Compound; Space group; System; Theory; Result
tetragonal Ta5Co; #123; -; MACE-MPA-0 (machine-learned potential); "second-order elastic constant C44 36.62 GPa; Voigt-Reuss-Hill Poisson ratio ν_VRH 0.400; polycrystalline longitudinal sound velocity 4.091 km/s; transverse sound velocity vt of the polycrystalline aggregate 1.671 km/s; Debye characteristic temperature from elastic data 219.5 K"
trigonal Pt2Ni3Sn4; #156; -; MACE-MPA-0 (machine-learned potential); "second-order elastic constant C44 44.40 GPa; Voigt-Reuss-Hill Poisson ratio ν_VRH 0.330; polycrystalline longitudinal sound velocity 4.083 km/s; transverse sound velocity vt of the polycrystalline aggregate 2.059 km/s; Debye characteristic temperature from elastic data 261.5 K"
La5Sc3Sb8; R-3m; -; PET-OMAD-S+D3(BJ) (machine-learned potential); "second-order elastic constant C44 47.87 GPa; Voigt-Reuss-Hill Poisson ratio ν_VRH 0.357; polycrystalline longitudinal sound velocity 3.584 km/s; transverse sound velocity vt of the polycrystalline aggregate 1.689 km/s; Debye characteristic temperature from elastic data 184.3 K"
tetragonal ZrPt5Ag2; #139; lattice parameters set to ZrPt5Cu2 values; SevenNet-l3i5 (machine-learned potential); "second-order elastic constant C44 125.2 GPa; Voigt-Reuss-Hill Poisson ratio ν_VRH 0.366; polycrystalline longitudinal sound velocity 4.787 km/s; transverse sound velocity vt of the polycrystalline aggregate 2.202 km/s; Debye characteristic temperature from elastic data 298.7 K"
Sc3Ni2Cd; P4/mmm; -; PET-OMat-S (machine-learned potential); "second-order elastic constant C44 47.22 GPa; Voigt-Reuss-Hill Poisson ratio ν_VRH 0.301; polycrystalline longitudinal sound velocity 4.951 km/s; transverse sound velocity vt of the polycrystalline aggregate 2.639 km/s; Debye characteristic temperature from elastic data 334.9 K"
rhombohedral IrCo2PtAl4; #166; -; MACE-MPA-0 (machine-learned potential); "second-order elastic constant C44 59.17 GPa; Voigt-Reuss-Hill Poisson ratio ν_VRH 0.341; polycrystalline longitudinal sound velocity 5.406 km/s; transverse sound velocity vt of the polycrystalline aggregate 2.655 km/s; Debye characteristic temperature from elastic data 377.5 K"
tetragonal Al5N2P2As; #119; -; PET-OMat-S (machine-learned potential); "second-order elastic constant C44 67.65 GPa; Voigt-Reuss-Hill Poisson ratio ν_VRH 0.279; Vickers hardness (empirical model) 8.102 GPa; polycrystalline longitudinal sound velocity 7.613 km/s; transverse sound velocity vt of the polycrystalline aggregate 4.213 km/s; Debye characteristic temperature from elastic data 549.3 K"
tetragonal TaNb4W5; #123; -; PET-MAD-S 1.6 (machine-learned potential); "second-order elastic constant C44 59.76 GPa; Voigt-Reuss-Hill Poisson ratio ν_VRH 0.344; polycrystalline longitudinal sound velocity 4.114 km/s; transverse sound velocity vt of the polycrystalline aggregate 2.007 km/s; Debye characteristic temperature from elastic data 261.1 K"
tetragonal ZrPd8; #139; -; PET-OMat-S (machine-learned potential); "second-order elastic constant C44 80.08 GPa; Voigt-Reuss-Hill Poisson ratio ν_VRH 0.346; polycrystalline longitudinal sound velocity 4.612 km/s; transverse sound velocity vt of the polycrystalline aggregate 2.236 km/s; Debye characteristic temperature from elastic data 298.2 K"
cubic titanium phosphide; #225; lattice parameters set to ScP values; r²SCAN; "second-order elastic constant C44 54.40 GPa; Voigt-Reuss-Hill Poisson ratio ν_VRH 0.153; polycrystalline longitudinal sound velocity 6.062 km/s; transverse sound velocity vt of the polycrystalline aggregate 3.879 km/s; Debye characteristic temperature from elastic data 476.6 K"
tetragonal Au4Ag4Ge; #139; -; MACE-MPA-0 (machine-learned potential); "second-order elastic constant C44 30.02 GPa; Voigt-Reuss-Hill Poisson ratio ν_VRH 0.411; polycrystalline longitudinal sound velocity 2.998 km/s; transverse sound velocity vt of the polycrystalline aggregate 1.167 km/s; Debye characteristic temperature from elastic data 150.1 K"
cubic tantalum monoboride; #225; -; GGA-PBEsol; "second-order elastic constant C44 129.8 GPa; Voigt-Reuss-Hill Poisson ratio ν_VRH 0.235; polycrystalline longitudinal sound velocity 6.104 km/s; transverse sound velocity vt of the polycrystalline aggregate 3.592 km/s; Debye characteristic temperature from elastic data 519.4 K"
tetragonal RhPdIn2; #123; initial structure: P4/mmm, variant 1; PET-OMat-S (machine-learned potential); "second-order elastic constant C44 57.42 GPa; Voigt-Reuss-Hill Poisson ratio ν_VRH 0.389; polycrystalline longitudinal sound velocity 3.990 km/s; transverse sound velocity vt of the polycrystalline aggregate 1.704 km/s; Debye characteristic temperature from elastic data 220.8 K"
trigonal Cd2PtSSe2; #164; -; PET-OMAD-S (machine-learned potential); "second-order elastic constant C44 26.13 GPa; Voigt-Reuss-Hill Poisson ratio ν_VRH 0.346; polycrystalline longitudinal sound velocity 3.727 km/s; transverse sound velocity vt of the polycrystalline aggregate 1.810 km/s; Debye characteristic temperature from elastic data 223.2 K"
cubic FeCo2Pb; #225; -; HSE; "second-order elastic constant C44 63.44 GPa; maximum atom-resolved spin moment 3.361 μB; Voigt-Reuss-Hill Poisson ratio ν_VRH 0.282; polycrystalline longitudinal sound velocity 4.013 km/s; transverse sound velocity vt of the polycrystalline aggregate 2.212 km/s; Debye characteristic temperature from elastic data 301.5 K"
trigonal Pb3Nb2TiO9; #164; lattice parameters set to Ba3Nb2TiO9 values; MACE-MPA-0 (machine-learned potential); "second-order elastic constant C44 49.77 GPa; Voigt-Reuss-Hill Poisson ratio ν_VRH 0.340; polycrystalline longitudinal sound velocity 5.094 km/s; transverse sound velocity vt of the polycrystalline aggregate 2.506 km/s; Debye characteristic temperature from elastic data 347.9 K"